BaFeO6Rh (space group P312, #149) by r2SCAN+U -> rms displacement along one axis at 298 K (Ba) 0.098 Å, rms displacement along one axis at 298 K (Fe) 0.076 Å, rms displacement along one axis at 298 K (Rh) 0.074 Å, rms displacement along one axis at 298 K (O) 0.100 Å